We ran r²SCAN+rVV10 on Hf2ZrTiS4Se4 (C2/m) (remark: doubtful: it includes the strain energy of another functional's geometry) and found that its alloy formation enthalpy from the P2/m parent compounds HfZrS2Se2 and HfTiS2Se2 is 5.471 meV atom⁻¹.